Simulation summary

We ran PBEsol+D4 on Li2UN2 (P-3m1) and found that its magnetic moment is 0.32 Bohr magnetons per atom.

When the (100) surface of LaMnRuP2 (I-4m2) (4.0 Å film) is calculated with PBEsol+SOC, the magnetic moment is 0.39 Bohr magnetons per atom.

When Ru4FeAl5 (110) (P4/mmm, #123) (6.3 Å thick film) is calculated with r²SCAN, the magnetic moment is 0.35 Bohr magnetons per atom.

We ran r²SCAN on a (101) surface slab of Fe2Co2Pd (around 11 Å in thickness, indices relative to the ordered structure's axes, outermost Co exchanged for Ir) and found that its magnetic moment is 1.86 Bohr magnetons per atom.

We ran r²SCAN on a (10-10) film of TiNbNi2Zn2 (about 15 Å thick, with Co for the outermost Ni) and found that its magnetic moment is 0.12 Bohr magnetons per atom.

We ran HSE on Ba4Ag4ZnCoO4Se4 (Cmmm, #65) and found that its magnetic moment is 0.17 Bohr magnetons per atom.

We ran HSE on Mn6Rh5Pd (010) (Cmmm, #65) (6.4 Å thick film) and found that its magnetic moment is 2.46 Bohr magnetons per atom.

We ran LDA on PuAl4 (100) (Imma, #74) (8.8 Å thick film) (remark: not the ground state) and found that its magnetic moment is 1.11 Bohr magnetons per atom.

When CrPt5 (110) (P4/mmm, #123) (3.8 Å thick film) is calculated with r²SCAN (remark: doubtful: the cells may differ in a second way, such as a distortion that only some of them made, so their differences needn't come from the stated change), the magnetic moment is 0.42 Bohr magnetons per atom.

When ordered Fe3Ni4Al0.5Ga0.5 (Cmmm, #65) is calculated with GGA-PBEsol, the magnetic moment is 1.15 Bohr magnetons per atom.

When a (0001) film of MoRu2 (about 13 Å thick, with Co for the outermost Ru) is calculated with WC, the magnetic moment is 0.25 Bohr magnetons per atom.

When an isolated sheet of VTeSe4 (C2/m, #12) (2-layer) is calculated with HSE06+D3(BJ), the magnetic moment is 0.17 Bohr magnetons per atom.

When the (001) surface of CrIr4 (I4/m) (9.4 Å film) is calculated with MS1, the magnetic moment is 0.44 Bohr magnetons per atom.

When the (10-10) surface of Li3SmBi2 (P-3m1) (4.1 Å film) is calculated with GGA-PBEsol, the magnetic moment is 0.91 Bohr magnetons per atom.

We ran HSE on Mn2Fe2Co (010) (Fmmm, #69) (5.9 Å thick film) and found that its magnetic moment is 2.78 Bohr magnetons per atom.

We ran r²SCAN on Sc5CoAg4 (110) (P4/mmm, #123) (9.2 Å thick film) and found that its magnetic moment is 0.03 Bohr magnetons per atom.

When Ti3Co2Cu (110) (P4/mmm, #123) (6.3 Å thick film) is calculated with LDA, the magnetic moment is 0.00 Bohr magnetons per atom.

We ran HISS on Cd2CuP2O8 (001) (P-1, #2) (13.0 Å thick film) and found that its magnetic moment is 0.08 Bohr magnetons per atom.

When CsCuF3 (100) (P4/mbm, #127) (6.4 Å thick film) is calculated with HSE, the magnetic moment is 0.20 Bohr magnetons per atom.

When the (010) surface of Co2Pt2Cu (Imm2) (3.6 Å film) is calculated with GAM, the magnetic moment is 0.97 Bohr magnetons per atom.

When Ti3VRh4 (I4/mmm) is calculated with GGA-PBEsol, the magnetic moment is 0.21 Bohr magnetons per atom.

We ran r2SCAN+rVV10 on MoCo5 (10-10) (P-62m, #189) (15.1 Å thick film) (remark: doubtful) and found that its magnetic moment is 1.18 Bohr magnetons per atom.

We ran rVV10 on an isolated sheet of MnSeF (P3m1, #156) (1 layer thick) and found that its magnetic moment is 1.33 Bohr magnetons per atom.

When MnS2 (manganese disulphide) (P-3m1, #164) is calculated with r2SCAN+rVV10, the magnetic moment is 1.00 Bohr magnetons per atom.